Computed values

compound	system	functional	remark	result
homogeneous gas-phase protolytic reaction between AlH(CH3)Cl and HCl producing AlHCl2 and CH4	-	transition-state theory with Eckart tunneling on r²SCAN-D4//ωB97X-D3(BJ)	the same calculation in ωB97M-V missed its lab check on rates	base-10 logarithm of the limiting high-pressure rate constant k∞ in cm³ molecule⁻¹ s⁻¹ at 100 °C -12.2; base-10 logarithm of the limiting high-pressure rate constant k∞ in cm³ molecule⁻¹ s⁻¹ at 200 °C -12.4; base-10 logarithm of the limiting high-pressure rate constant k∞ in cm³ molecule⁻¹ s⁻¹ at 300 °C -12.5; base-10 logarithm of the limiting high-pressure rate constant k∞ in cm³ molecule⁻¹ s⁻¹ at 400 °C -12.5
homogeneous gas-phase protolytic reaction between Ta(CH3)3Cl2 and N2H4 producing Ta(NH2NH)(CH3)2Cl2 and CH4	-	transition-state theory with Eckart tunneling on r²SCAN-D4//ωB97X-D3(BJ)	the same calculation in ωB97M-V missed its lab check on rates	base-10 logarithm of the limiting high-pressure rate constant k∞ in cm³ molecule⁻¹ s⁻¹ at 100 °C -17.7; base-10 logarithm of the limiting high-pressure rate constant k∞ in cm³ molecule⁻¹ s⁻¹ at 200 °C -17.3; base-10 logarithm of the limiting high-pressure rate constant k∞ in cm³ molecule⁻¹ s⁻¹ at 300 °C -17.0; base-10 logarithm of the limiting high-pressure rate constant k∞ in cm³ molecule⁻¹ s⁻¹ at 400 °C -16.7
homogeneous gas-phase protolytic reaction between SiHI2OH and H2O producing SiI2(OH)2 and H2	-	transition-state theory with Eckart tunneling on PBE0-D3(BJ)//ωB97X-D3(BJ)	the same calculation in ωB97M-V missed its lab check on rates	base-10 logarithm of the limiting high-pressure rate constant k∞ in cm³ molecule⁻¹ s⁻¹ at 100 °C -30.6; base-10 logarithm of the limiting high-pressure rate constant k∞ in cm³ molecule⁻¹ s⁻¹ at 200 °C -27.2; base-10 logarithm of the limiting high-pressure rate constant k∞ in cm³ molecule⁻¹ s⁻¹ at 300 °C -24.9; base-10 logarithm of the limiting high-pressure rate constant k∞ in cm³ molecule⁻¹ s⁻¹ at 400 °C -23.2
the gas-phase protolysis NbF3I2 + HI → NbF2I3 + HF	-	transition-state theory with Eckart tunneling on CCSD(T)//ωB97X-D3(BJ)	the same calculation in ωB97M-V missed its lab check on rates; its basis overbinds saddles with such heavy atoms, so the barrier is probably too low	base-10 logarithm of the limiting high-pressure rate constant k∞ in cm³ molecule⁻¹ s⁻¹ at 100 °C -18.5; base-10 logarithm of the limiting high-pressure rate constant k∞ in cm³ molecule⁻¹ s⁻¹ at 200 °C -17.5; base-10 logarithm of the limiting high-pressure rate constant k∞ in cm³ molecule⁻¹ s⁻¹ at 300 °C -16.9; base-10 logarithm of the limiting high-pressure rate constant k∞ in cm³ molecule⁻¹ s⁻¹ at 400 °C -16.4
gas-phase ligand exchange between TiBr4 and GeH4 to form TiHBr3 and GeH3Br	-	transition-state theory with Eckart tunneling on CCSD(T)//ωB97X-D3(BJ)	not checked against measurements; its basis overbinds saddles with such heavy atoms, so the barrier is probably too low	base-10 logarithm of the limiting high-pressure rate constant k∞ in cm³ molecule⁻¹ s⁻¹ at 100 °C -32.3; base-10 logarithm of the limiting high-pressure rate constant k∞ in cm³ molecule⁻¹ s⁻¹ at 200 °C -28.1; base-10 logarithm of the limiting high-pressure rate constant k∞ in cm³ molecule⁻¹ s⁻¹ at 300 °C -25.4; base-10 logarithm of the limiting high-pressure rate constant k∞ in cm³ molecule⁻¹ s⁻¹ at 400 °C -23.4
gas-phase reaction Ru(acac)2(CO) + C6H5OH → RuH(OC6H5)(acac)2(CO)	second reactant: a molecular model of a phenolic hydroxyl; surface modeled: an oxidised carbon mask, or a resist; acac: acetylacetonate	transition-state theory with Eckart tunneling on ωB97M-V//ωB97X-D3(BJ)	not checked against measurements; in ωB97M-V at 300 °C it's limited by the product's own Gibbs energy, so only an upper bound; a species has a lower, rearranged form; needs a change of spin, so may be far slower; a path in another spin may be far faster; the path may end in a higher isomer of the product; a species is a high-lying triplet, not what would really form	log10 k (k in cm³ molecule⁻¹ s⁻¹, 100 °C, singlet path, high-pressure limit) -39.5; log10 k (k in cm³ molecule⁻¹ s⁻¹, 200 °C, singlet path, high-pressure limit) -34.1; log10 k (k in cm³ molecule⁻¹ s⁻¹, 300 °C, singlet path, high-pressure limit) -30.6; log10 k (k in cm³ molecule⁻¹ s⁻¹, 400 °C, singlet path, high-pressure limit) -28.1
the gas-phase protolysis BCl(OCH3)2 + CH3OH → B(OCH3)3 + HCl	-	transition-state theory with Eckart tunneling on PBE0-D3(BJ)//ωB97X-D3(BJ)	the same calculation in ωB97M-V missed its lab check on rates	base-10 logarithm of the limiting high-pressure rate constant k∞ in cm³ molecule⁻¹ s⁻¹ at 100 °C -18.5; base-10 logarithm of the limiting high-pressure rate constant k∞ in cm³ molecule⁻¹ s⁻¹ at 200 °C -17.7; base-10 logarithm of the limiting high-pressure rate constant k∞ in cm³ molecule⁻¹ s⁻¹ at 300 °C -17.2; base-10 logarithm of the limiting high-pressure rate constant k∞ in cm³ molecule⁻¹ s⁻¹ at 400 °C -16.8
homogeneous gas-phase protolytic reaction between SiH(CH3)3 and HBr producing SiHBr(CH3)2 and CH4	-	transition-state theory with Eckart tunneling on ωB97M-V//ωB97X-D3(BJ)	this method missed its lab check on rates	base-10 logarithm of the limiting high-pressure rate constant k∞ in cm³ molecule⁻¹ s⁻¹ at 100 °C -32.5; base-10 logarithm of the limiting high-pressure rate constant k∞ in cm³ molecule⁻¹ s⁻¹ at 200 °C -28.4; base-10 logarithm of the limiting high-pressure rate constant k∞ in cm³ molecule⁻¹ s⁻¹ at 300 °C -25.7; base-10 logarithm of the limiting high-pressure rate constant k∞ in cm³ molecule⁻¹ s⁻¹ at 400 °C -23.8
the gas-phase protolysis SnClF3 + HF → SnF4 + HCl	-	transition-state theory with Eckart tunneling on ωB97M-V//ωB97X-D3(BJ)	this method missed its lab check on rates	base-10 logarithm of the limiting high-pressure rate constant k∞ in cm³ molecule⁻¹ s⁻¹ at 100 °C -20.3; base-10 logarithm of the limiting high-pressure rate constant k∞ in cm³ molecule⁻¹ s⁻¹ at 200 °C -18.8; base-10 logarithm of the limiting high-pressure rate constant k∞ in cm³ molecule⁻¹ s⁻¹ at 300 °C -17.8; base-10 logarithm of the limiting high-pressure rate constant k∞ in cm³ molecule⁻¹ s⁻¹ at 400 °C -17.0
abstraction reaction (EtCp)Ir(CO)2 + CH3 -> Ir(cyclo[C(CH2CH2)CHCHCHCH])(CO)2 + CH4 (gas phase)	-	transition-state theory with Eckart tunneling on r²SCAN-D4//ωB97X-D3(BJ)	not checked against measurements	base-10 logarithm of the limiting high-pressure rate constant k∞ in cm³ molecule⁻¹ s⁻¹ at 100 °C -18.5; base-10 logarithm of the limiting high-pressure rate constant k∞ in cm³ molecule⁻¹ s⁻¹ at 200 °C -17.6; base-10 logarithm of the limiting high-pressure rate constant k∞ in cm³ molecule⁻¹ s⁻¹ at 300 °C -16.9; base-10 logarithm of the limiting high-pressure rate constant k∞ in cm³ molecule⁻¹ s⁻¹ at 400 °C -16.4
homogeneous gas-phase protolytic reaction between Pt(CH3)I(CO)2 and HI producing PtI2(CO)2 and CH4	-	transition-state theory with Eckart tunneling on r²SCAN-D4//ωB97X-D3(BJ)	the same calculation in ωB97M-V missed its lab check on rates	base-10 logarithm of the limiting high-pressure rate constant k∞ in cm³ molecule⁻¹ s⁻¹ at 100 °C -24.1; base-10 logarithm of the limiting high-pressure rate constant k∞ in cm³ molecule⁻¹ s⁻¹ at 200 °C -21.9; base-10 logarithm of the limiting high-pressure rate constant k∞ in cm³ molecule⁻¹ s⁻¹ at 300 °C -20.4; base-10 logarithm of the limiting high-pressure rate constant k∞ in cm³ molecule⁻¹ s⁻¹ at 400 °C -19.4
homogeneous gas-phase protolytic reaction between SiH2I2 and HBr producing SiHBrI2 and H2	-	transition-state theory with Eckart tunneling on PBE0-D3(BJ)//ωB97X-D3(BJ)	the same calculation in ωB97M-V missed its lab check on rates	base-10 logarithm of the limiting high-pressure rate constant k∞ in cm³ molecule⁻¹ s⁻¹ at 100 °C -31.7; base-10 logarithm of the limiting high-pressure rate constant k∞ in cm³ molecule⁻¹ s⁻¹ at 200 °C -27.7; base-10 logarithm of the limiting high-pressure rate constant k∞ in cm³ molecule⁻¹ s⁻¹ at 300 °C -25.1; base-10 logarithm of the limiting high-pressure rate constant k∞ in cm³ molecule⁻¹ s⁻¹ at 400 °C -23.2
homogeneous gas-phase protolytic reaction between Hf(CH3O)4 and PH3 producing Hf(CH3O)3(PH2) and CH3OH	-	transition-state theory with Eckart tunneling on ωB97M-V//ωB97X-D3(BJ)	this method missed its lab check on rates	base-10 logarithm of the limiting high-pressure rate constant k∞ in cm³ molecule⁻¹ s⁻¹ at 100 °C -28.2; base-10 logarithm of the limiting high-pressure rate constant k∞ in cm³ molecule⁻¹ s⁻¹ at 200 °C -24.9; base-10 logarithm of the limiting high-pressure rate constant k∞ in cm³ molecule⁻¹ s⁻¹ at 300 °C -22.7; base-10 logarithm of the limiting high-pressure rate constant k∞ in cm³ molecule⁻¹ s⁻¹ at 400 °C -21.1
gas-phase ligand exchange between ScCl3 and SiF4 to form ScCl2F and SiClF3	-	transition-state theory with Eckart tunneling on ωB97M-V//ωB97X-D3(BJ)	not checked against measurements; part of the path wasn't followed, so the barrier may be higher	base-10 logarithm of the limiting high-pressure rate constant k∞ in cm³ molecule⁻¹ s⁻¹ at 100 °C -15.0; base-10 logarithm of the limiting high-pressure rate constant k∞ in cm³ molecule⁻¹ s⁻¹ at 200 °C -14.8; base-10 logarithm of the limiting high-pressure rate constant k∞ in cm³ molecule⁻¹ s⁻¹ at 300 °C -14.7; base-10 logarithm of the limiting high-pressure rate constant k∞ in cm³ molecule⁻¹ s⁻¹ at 400 °C -14.6
gas-phase ligand exchange between WHBr4 and BH3 to form WH2Br3 and BH2Br	-	transition-state theory with Eckart tunneling on r²SCAN-D4//ωB97X-D3(BJ) (ωB97X-V for some structures)	not checked against measurements; a far lower saddle may exist; overstated, as the saddle lies below the reactants; another path may be far faster; strong spin-orbit coupling is left out	base-10 logarithm of the limiting high-pressure rate constant k∞ in cm³ molecule⁻¹ s⁻¹ at 100 °C -9.7; base-10 logarithm of the limiting high-pressure rate constant k∞ in cm³ molecule⁻¹ s⁻¹ at 200 °C -10.4; base-10 logarithm of the limiting high-pressure rate constant k∞ in cm³ molecule⁻¹ s⁻¹ at 300 °C -10.9; base-10 logarithm of the limiting high-pressure rate constant k∞ in cm³ molecule⁻¹ s⁻¹ at 400 °C -11.2
gas-phase protolysis Sc(Me-amd)Cp2 + CH3OH → Sc(Me-amd)(CH3O)Cp + CpH	Me-amd: N,N'-dimethylacetamidinate	transition-state theory with Eckart tunneling on PW6B95-D3(BJ)//ωB97X-D3(BJ)	the same calculation in ωB97M-V missed its lab check on rates	base-10 logarithm of the limiting high-pressure rate constant k∞ in cm³ molecule⁻¹ s⁻¹ at 100 °C -22.4; base-10 logarithm of the limiting high-pressure rate constant k∞ in cm³ molecule⁻¹ s⁻¹ at 200 °C -20.9; base-10 logarithm of the limiting high-pressure rate constant k∞ in cm³ molecule⁻¹ s⁻¹ at 300 °C -19.9; base-10 logarithm of the limiting high-pressure rate constant k∞ in cm³ molecule⁻¹ s⁻¹ at 400 °C -19.2
gas-phase protolysis Pt(MeCp)(CH3)2Cl + HCl → Pt(MeCp)(CH3)Cl2 + CH4	-	transition-state theory with Eckart tunneling on r²SCAN-D4//ωB97X-D3(BJ)	the same calculation in ωB97M-V missed its lab check on rates	base-10 logarithm of the limiting high-pressure rate constant k∞ in cm³ molecule⁻¹ s⁻¹ at 100 °C -29.8; base-10 logarithm of the limiting high-pressure rate constant k∞ in cm³ molecule⁻¹ s⁻¹ at 200 °C -26.4; base-10 logarithm of the limiting high-pressure rate constant k∞ in cm³ molecule⁻¹ s⁻¹ at 300 °C -24.1; base-10 logarithm of the limiting high-pressure rate constant k∞ in cm³ molecule⁻¹ s⁻¹ at 400 °C -22.5
homogeneous gas-phase protolytic reaction between Ga(C2H5)3 and CH3SH producing Ga(C2H5)2(CH3S) and C2H6	-	transition-state theory with Eckart tunneling on ωB97M-V//ωB97X-D3(BJ)	this method missed its lab check on rates	base-10 logarithm of the limiting high-pressure rate constant k∞ in cm³ molecule⁻¹ s⁻¹ at 100 °C -20.5; base-10 logarithm of the limiting high-pressure rate constant k∞ in cm³ molecule⁻¹ s⁻¹ at 200 °C -19.4; base-10 logarithm of the limiting high-pressure rate constant k∞ in cm³ molecule⁻¹ s⁻¹ at 300 °C -18.6; base-10 logarithm of the limiting high-pressure rate constant k∞ in cm³ molecule⁻¹ s⁻¹ at 400 °C -18.0
the gas-phase oxidative addition MoCp2 + GeH4 → MoH(GeH3)Cp2	-	transition-state theory with Eckart tunneling on r²SCAN-D4//ωB97X-D3(BJ)	the same calculation in ωB97M-V missed its lab check on rates; spin-contaminated; needs a change of spin, so may be far slower; another path, which needs no crossing of spins, may set the rate; may be far slower at low pressure	log10 k (k in cm³ molecule⁻¹ s⁻¹, 100 °C, singlet path, high-pressure limit) -17.1; log10 k (k in cm³ molecule⁻¹ s⁻¹, 200 °C, singlet path, high-pressure limit) -16.2; log10 k (k in cm³ molecule⁻¹ s⁻¹, 300 °C, singlet path, high-pressure limit) -15.5; log10 k (k in cm³ molecule⁻¹ s⁻¹, 400 °C, singlet path, high-pressure limit) -15.0
SiH3N(CH3)2(g) + CH3CH2OH(g) → SiH2(N(CH3)2)(OCH2CH3)(g) + H2(g)	-	transition-state theory with Eckart tunneling on r²SCAN-D4//ωB97X-D3(BJ)	the same calculation in ωB97M-V missed its lab check on rates	base-10 logarithm of the limiting high-pressure rate constant k∞ in cm³ molecule⁻¹ s⁻¹ at 100 °C -28.3; base-10 logarithm of the limiting high-pressure rate constant k∞ in cm³ molecule⁻¹ s⁻¹ at 200 °C -25.6; base-10 logarithm of the limiting high-pressure rate constant k∞ in cm³ molecule⁻¹ s⁻¹ at 300 °C -23.9; base-10 logarithm of the limiting high-pressure rate constant k∞ in cm³ molecule⁻¹ s⁻¹ at 400 °C -22.6
homogeneous gas-phase protolytic reaction between W(NH2)F5 and NH3 producing W(NH2)2F4 and HF	-	transition-state theory with Eckart tunneling on r²SCAN-D4//ωB97X-D3(BJ) (ωB97X-V for some structures)	the same calculation in ωB97M-V missed its lab check on rates	base-10 logarithm of the limiting high-pressure rate constant k∞ in cm³ molecule⁻¹ s⁻¹ at 100 °C -22.8; base-10 logarithm of the limiting high-pressure rate constant k∞ in cm³ molecule⁻¹ s⁻¹ at 200 °C -20.9; base-10 logarithm of the limiting high-pressure rate constant k∞ in cm³ molecule⁻¹ s⁻¹ at 300 °C -19.7; base-10 logarithm of the limiting high-pressure rate constant k∞ in cm³ molecule⁻¹ s⁻¹ at 400 °C -18.8
homogeneous gas reaction in which CoH(PF3)3 oxidatively adds CH3CH2I to afford CoH(C2H5)I(PF3)3	-	transition-state theory with Eckart tunneling on ωB97M-V//ωB97X-D3(BJ)	this method missed its lab check on rates; may be far slower at low pressure; backside and radical paths weren't searched	base-10 logarithm of the limiting high-pressure rate constant k∞ in cm³ molecule⁻¹ s⁻¹ at 100 °C -22.7; base-10 logarithm of the limiting high-pressure rate constant k∞ in cm³ molecule⁻¹ s⁻¹ at 200 °C -21.3; base-10 logarithm of the limiting high-pressure rate constant k∞ in cm³ molecule⁻¹ s⁻¹ at 300 °C -20.3; base-10 logarithm of the limiting high-pressure rate constant k∞ in cm³ molecule⁻¹ s⁻¹ at 400 °C -19.6
gas-phase protolysis Ti(CH3)2Cp2 + HCl → Ti(CH3)Cp2Cl + CH4	-	transition-state theory with Eckart tunneling on r²SCAN-D4//ωB97X-D3(BJ)	the same calculation in ωB97M-V missed its lab check on rates	base-10 logarithm of the limiting high-pressure rate constant k∞ in cm³ molecule⁻¹ s⁻¹ at 100 °C -13.6; base-10 logarithm of the limiting high-pressure rate constant k∞ in cm³ molecule⁻¹ s⁻¹ at 200 °C -13.7; base-10 logarithm of the limiting high-pressure rate constant k∞ in cm³ molecule⁻¹ s⁻¹ at 300 °C -13.7; base-10 logarithm of the limiting high-pressure rate constant k∞ in cm³ molecule⁻¹ s⁻¹ at 400 °C -13.7
the gas-phase reaction Hf(CH3O)(MeCp)2(CH3) + cyclo[NHSiH2NHSiH2] → Hf(NHSiH2NHSiH2(cyclo[C(CH3)CHCHCHCH]))(CH3O)(MeCp)(CH3)	second reactant: a molecular model of a silazane ring of two Si; surface modeled: silicon nitride	transition-state theory with Eckart tunneling on PBE0-D3(BJ)//ωB97X-D3(BJ)	not checked against measurements; another of the model's groups binds in the highest saddle, which may lie too low; a structure keeps a stray imaginary mode; part of the path wasn't followed, so the barrier may be higher	base-10 logarithm of the limiting high-pressure rate constant k∞ in cm³ molecule⁻¹ s⁻¹ at 100 °C -26.9; base-10 logarithm of the limiting high-pressure rate constant k∞ in cm³ molecule⁻¹ s⁻¹ at 200 °C -24.7; base-10 logarithm of the limiting high-pressure rate constant k∞ in cm³ molecule⁻¹ s⁻¹ at 300 °C -23.2; base-10 logarithm of the limiting high-pressure rate constant k∞ in cm³ molecule⁻¹ s⁻¹ at 400 °C -22.2
B(CH3)3 + SiH3N(CH3)2 → B(CH3)2(N(CH3)2) + SiH3CH3 (ligand exchange, gas phase)	-	transition-state theory with Eckart tunneling on r²SCAN-D4//ωB97X-D3(BJ)	not checked against measurements	base-10 logarithm of the limiting high-pressure rate constant k∞ in cm³ molecule⁻¹ s⁻¹ at 100 °C -29.5; base-10 logarithm of the limiting high-pressure rate constant k∞ in cm³ molecule⁻¹ s⁻¹ at 200 °C -26.7; base-10 logarithm of the limiting high-pressure rate constant k∞ in cm³ molecule⁻¹ s⁻¹ at 300 °C -24.9; base-10 logarithm of the limiting high-pressure rate constant k∞ in cm³ molecule⁻¹ s⁻¹ at 400 °C -23.6
homogeneous gas-phase protolytic reaction between SiH(CH3)3 and CH3SH producing Si(CH3)3(SCH3) and H2	-	transition-state theory with Eckart tunneling on r²SCAN-D4//ωB97X-D3(BJ)	the same calculation in ωB97M-V missed its lab check on rates	base-10 logarithm of the limiting high-pressure rate constant k∞ in cm³ molecule⁻¹ s⁻¹ at 100 °C -36.8; base-10 logarithm of the limiting high-pressure rate constant k∞ in cm³ molecule⁻¹ s⁻¹ at 200 °C -32.0; base-10 logarithm of the limiting high-pressure rate constant k∞ in cm³ molecule⁻¹ s⁻¹ at 300 °C -28.9; base-10 logarithm of the limiting high-pressure rate constant k∞ in cm³ molecule⁻¹ s⁻¹ at 400 °C -26.6
oxidative addition [Rh(Me-amd)(CO)2] + HI → [RhH(Me-amd)I(CO)2] in the gas phase	Me-amd: N,N'-dimethylacetamidinate	transition-state theory with Eckart tunneling on r²SCAN-D4//ωB97X-D3(BJ)	the same calculation in ωB97M-V missed its lab check on rates; may be far slower at low pressure	base-10 logarithm of the limiting high-pressure rate constant k∞ in cm³ molecule⁻¹ s⁻¹ at 100 °C -12.9; base-10 logarithm of the limiting high-pressure rate constant k∞ in cm³ molecule⁻¹ s⁻¹ at 200 °C -13.1; base-10 logarithm of the limiting high-pressure rate constant k∞ in cm³ molecule⁻¹ s⁻¹ at 300 °C -13.2; base-10 logarithm of the limiting high-pressure rate constant k∞ in cm³ molecule⁻¹ s⁻¹ at 400 °C -13.3
homogeneous gas-phase protolytic reaction between MoO2(OH)Br and H2O producing MoO2(OH)2 and HBr	-	transition-state theory with Eckart tunneling on r²SCAN-D4//ωB97X-D3(BJ)	the same calculation in ωB97M-V missed its lab check on rates	base-10 logarithm of the limiting high-pressure rate constant k∞ in cm³ molecule⁻¹ s⁻¹ at 100 °C -18.7; base-10 logarithm of the limiting high-pressure rate constant k∞ in cm³ molecule⁻¹ s⁻¹ at 200 °C -17.7; base-10 logarithm of the limiting high-pressure rate constant k∞ in cm³ molecule⁻¹ s⁻¹ at 300 °C -16.9; base-10 logarithm of the limiting high-pressure rate constant k∞ in cm³ molecule⁻¹ s⁻¹ at 400 °C -16.4
homogeneous gas-phase protolytic reaction between WO2Cl2 and H2O2 producing WO2(OOH)Cl and HCl	-	transition-state theory with Eckart tunneling on ωB97M-V//ωB97X-D3(BJ)	this method missed its lab check on rates	base-10 logarithm of the limiting high-pressure rate constant k∞ in cm³ molecule⁻¹ s⁻¹ at 100 °C -20.3; base-10 logarithm of the limiting high-pressure rate constant k∞ in cm³ molecule⁻¹ s⁻¹ at 200 °C -19.1; base-10 logarithm of the limiting high-pressure rate constant k∞ in cm³ molecule⁻¹ s⁻¹ at 300 °C -18.3; base-10 logarithm of the limiting high-pressure rate constant k∞ in cm³ molecule⁻¹ s⁻¹ at 400 °C -17.7
gas-phase protolysis SiH(N(CH3)2)3 + HCOOH → Si(N(CH3)2)3(OCHO) + H2	-	transition-state theory with Eckart tunneling on ωB97M-V//ωB97X-D3(BJ)	this method missed its lab check on rates	base-10 logarithm of the limiting high-pressure rate constant k∞ in cm³ molecule⁻¹ s⁻¹ at 100 °C -31.1; base-10 logarithm of the limiting high-pressure rate constant k∞ in cm³ molecule⁻¹ s⁻¹ at 200 °C -27.8; base-10 logarithm of the limiting high-pressure rate constant k∞ in cm³ molecule⁻¹ s⁻¹ at 300 °C -25.7; base-10 logarithm of the limiting high-pressure rate constant k∞ in cm³ molecule⁻¹ s⁻¹ at 400 °C -24.1
homogeneous gas-phase protolytic reaction between Ta(CH3)3Cl2 and HBr producing Ta(CH3)2BrCl2 and CH4	-	transition-state theory with Eckart tunneling on ωB97M-V//ωB97X-D3(BJ)	this method missed its lab check on rates	base-10 logarithm of the limiting high-pressure rate constant k∞ in cm³ molecule⁻¹ s⁻¹ at 100 °C -18.5; base-10 logarithm of the limiting high-pressure rate constant k∞ in cm³ molecule⁻¹ s⁻¹ at 200 °C -17.4; base-10 logarithm of the limiting high-pressure rate constant k∞ in cm³ molecule⁻¹ s⁻¹ at 300 °C -16.7; base-10 logarithm of the limiting high-pressure rate constant k∞ in cm³ molecule⁻¹ s⁻¹ at 400 °C -16.1
the gas-phase oxidative addition Mo(EtCp)2 + SiH4 → MoH(EtCp)2(SiH3)	-	transition-state theory with Eckart tunneling on r²SCAN-D4//ωB97X-D3(BJ)	the same calculation in ωB97M-V missed its lab check on rates; spin-contaminated; needs a change of spin, so may be far slower; another path, which needs no crossing of spins, may set the rate; may be far slower at low pressure	log10 k (k in cm³ molecule⁻¹ s⁻¹, 100 °C, singlet path, high-pressure limit) -19.3; log10 k (k in cm³ molecule⁻¹ s⁻¹, 200 °C, singlet path, high-pressure limit) -18.1; log10 k (k in cm³ molecule⁻¹ s⁻¹, 300 °C, singlet path, high-pressure limit) -17.2; log10 k (k in cm³ molecule⁻¹ s⁻¹, 400 °C, singlet path, high-pressure limit) -16.6